Simulation summary

Compound, System, Functional, Remark, Result
Ni(001) on WO3(010) (monoclinic tungsten trioxide structure), -, r²SCAN+rVV10, this method failed a lab check: a work of adhesion's change between two substrates, work of separation 1.12 J/m²; work of adhesion (at most twice the metal's surface energy) 1.12 J/m²; contact angle 128 degrees
YAg on top of 6H-SiC(0001), -, r2SCAN meta-GGA, -, interface energy 1.52 J/m²
Sr2TiO4(001) on AgCuS(010), -, r²SCAN+rVV10 with HSE06 band edges, -, valence offset (film less substrate) -1.63 eV; conduction offset (film less substrate) 0.77 eV
TiCu2Al on top of InGaAs2(001), -, r²SCAN with HSE06 band edges, this method failed its lab check, electron barrier -0.15 eV; hole barrier 0.67 eV
In4Se3(010)/Ag2SeO4(011) junction, -, r²SCAN+rVV10, -, work of separation 0.53 J/m²; shortest distance across 2.40 Å; interface dipole -0.39 eV
In0.25Ga0.75As0.75Sb0.25/Mg0.5Zn0.5Se heterostructure (substrate: InP(110)), -, HSE06 + spin-orbit coupling, -, hole barrier from the first layer into the second 1.625 eV; theoretical first layer's gap 0.526 eV; theoretical second layer's gap 2.693 eV
Si2CN4(100)/Cu(110) junction, -, r²SCAN+rVV10, this method missed its lab check, static permittivity of the film's bulk crystal along the normal 5.17; electronic permittivity of the film's bulk crystal along the normal 2.85
Pd3Sn(100)/ScPO4(110) junction, -, r²SCAN+rVV10, -, shortest distance across 2.21 Å; interface dipole 0.19 eV
"largely disordered Zr3Ni/a-HfO2 interface, with 7 interfacial O atoms per nm²", -, r2SCAN meta-GGA, a learned potential made the glass, work function of the parted electrode 3.564 eV
Pm-3m MgAg(110) on F-43m ZnSe(110), -, r²SCAN+rVV10, this method failed a lab check: work of separation, work of separation 0.89 J/m²
monolayer BiOI on Ga(010), -, r²SCAN+rVV10 with HSE06 band edges, "this method failed a lab check: a barrier's change between two contacts, against spectra", hole barrier 2.324 eV
In0.1875Al0.3125Ga0.5As/AlAs0.625P0.375 on GaAs(001), -, HSE06 + spin-orbit coupling, -, electron barrier from the first layer into the second -0.206 eV; hole barrier from the first layer into the second 0.591 eV; theoretical first layer's gap 1.550 eV; theoretical second layer's gap 1.935 eV
Si→Ge substitution at the Y3Si5(0001)/Si(111) junction interface, 1.3×10¹⁴ per cm², HSE06 hybrid DFT, an idealized interface; the same calculation in r2SCAN failed its lab check, segregation energy (from the interior of Si) -0.14 eV; segregation energy (from the interior of Y3Si5) 0.01 eV; partition energy (inside Y3Si5 less inside Si) -0.15 eV; shift of the electron barrier (doped less clean) -0.01 eV
PdSi on 3C-SiC(001), -, r2SCAN meta-GGA, -, interface energy 1.42 J/m²
Yb3Si5 on Ge(110), -, r²SCAN with HSE06 band edges, -, electron barrier 0.63 eV; hole barrier 0.03 eV
P63/mmc Hf(10-10) on Pca21 ZrO2(100), -, r²SCAN+rVV10, this method failed a lab check: work of separation, work of separation 2.56 J/m²
O substituting for N at the Pd(001)/GaN(0001) interface, 1.42×10¹⁴ per cm², HSE06 hybrid DFT, the reference site may not be converged; a lone dopant may differ; an idealized interface; the same calculation in r2SCAN failed its lab check on Si and Ge, segregation energy (from the interior of GaN) -1.77 eV
AlN(11-20)/TiAl(101) junction, -, r²SCAN+rVV10, an idealized interface; this method failed its lab check, inverse interface capacitance with frozen ions -0.8 m²/F; added equivalent oxide thickness with frozen ions -0.3 Å
SrIn2P2(0001)/AlF3(01-12) junction, -, r²SCAN+rVV10, -, work of separation 0.82 J/m²; shortest distance across 2.16 Å; interface dipole -1.75 eV
HfW2 on CdS(0001), -, r²SCAN with HSE06 band edges, this method failed its lab check, electron barrier -0.62 eV; hole barrier 2.78 eV
TiSi2(001) (Fddd)/In4Sn3O12(001) junction, -, r²SCAN+rVV10, -, shortest distance across 1.69 Å; interface dipole -1.16 eV
F-43m AgI(110) on I-42d ZnSnSb2(110), -, HSE06 hybrid DFT, not checked against measurements, valence offset (film less substrate) -1.19 eV; conduction offset (film less substrate) 0.72 eV
Sc_Pt substitutional defect at the interface between PtSi(001) and Si(001), 0.84×10¹⁴ per cm², r2SCAN meta-GGA, another sort of site lies lower; an idealized interface; this method failed its lab check, "energy relative to the main interface site (as an interstitial, in the interior of Si) 3.91 eV; energy relative to the main interface site (in place of Pt, in the interface) 0.64 eV; energy relative to the main interface site (in place of Pt, in the third atomic layer of PtSi) 0.39 eV; energy relative to the main interface site (in place of Pt, in the fourth atomic layer of PtSi) 0.00 eV; energy relative to the main interface site (in place of Pt, in the interior of PtSi) 1.61 eV; energy relative to the main interface site (in place of Si, in the interior of PtSi) 1.48 eV"
β-Ga1.5Al0.5O3/β-Al1.25In0.25Ga0.5O3 heterostructure (substrate: β-Ga1.5Al0.5O3(010)), -, a dielectric-dependent hybrid + spin-orbit coupling, this method failed a lab check: barrier for holes, hole barrier from the first layer into the second 0.186 eV
"crystalline Ta3Pt/a-ZrO2 interface, with 2 interfacial O atoms per nm²", -, r²SCAN with HSE06 band edges, a learned potential made the glass; doubtful, hole barrier 3.968 eV
TaPd2 on top of SiGe(110), -, r2SCAN meta-GGA, -, interface energy 0.23 J/m²
film of NiAl(110) on CrB-type YSi(010), -, r²SCAN+rVV10, -, work of separation 2.23 J/m²; work of adhesion (at most twice the metal's surface energy) 2.23 J/m²; contact angle 83 degrees; spacing 2.37 Å
P-31m CdAs2O6(10-12) on Fm-3m BaSe(100), -, r²SCAN+rVV10, -, work of separation 1.15 J/m²; shortest distance across 2.44 Å; interface dipole 2.29 eV
Hf(0001)/BaCu2O2(100) junction, -, r²SCAN+rVV10, this method failed a lab check: work of separation, work of separation 2.78 J/m²
Zr5Si3 on top of GaAs(110), -, r²SCAN with HSE06 band edges, this method failed a lab check: a barrier's change between two contacts on one III–V crystal; this method failed a lab check: a barrier's change between two nitrides or other such compounds on Si or Ge, electron barrier 0.42 eV; hole barrier 0.80 eV
YZn(110)/La2Zr2O7(110) junction, -, r²SCAN+rVV10, this method failed a lab check: work of separation, work of separation 1.02 J/m²
V3Ge on top of CdSe(0001), -, r2SCAN meta-GGA, -, interface energy 0.59 J/m²